r2SCAN on r2SCAN+rVV10 geometries predicts that an antipolar o-HfO₂ (001) film (Pbca, freestanding, 6 cation layers thick) (indexed using lattice parameters 10.0, 5.2 and 5.0 Å, applied biaxial strain of -1.5%, nothing adsorbed) (remark: not checked against measurements) has a surface energy per unit area (mean of both faces, relative to the equally strained crystal) of 1.97 J/m2, an excess energy over the strain-free bulk monoclinic polymorph (P21/c) of 592.7 meV per cation, an energy of the corresponding bulk at the same strain with respect to unstrained monoclinic (P21/c) bulk of 75.6 meV per cation and an abs. face-to-face vacuum-level offset of 0.00 eV.
HSE06 on r2SCAN+rVV10 geometries predicts that an m-ZrO₂ (110) slab in vacuum (P21/c, 8 cation layers) (εxx = εyy = -3%, clean slab) (remark: not checked against measurements) has a surface energy per unit area (mean of both faces, relative to the equally strained crystal) of 1.51 J/m2, an excess energy over the strain-free bulk monoclinic polymorph (P21/c) of 499.7 meV per cation, an energy of the corresponding bulk at the same strain with respect to unstrained monoclinic (P21/c) bulk of 72.1 meV per cation and an abs. face-to-face vacuum-level offset of 0.00 eV.
r2SCAN on r2SCAN+rVV10 geometries predicts that an m-Hf₀.₅Zr₀.₅O₂ (-101) slab in vacuum (P21/c, 8 cation layers) (alternating Hf and Zr planes, -3% biaxial strain, clean surfaces) (remark: not checked against measurements) has a surface energy per unit area (mean of both faces, relative to the equally strained crystal) of 1.46 J/m2, an excess energy over the strain-free bulk monoclinic polymorph (P21/c) of 447.1 meV per cation, an energy of the corresponding bulk at the same strain with respect to unstrained monoclinic (P21/c) bulk of 71.8 meV per cation and an abs. face-to-face vacuum-level offset of 0.00 eV.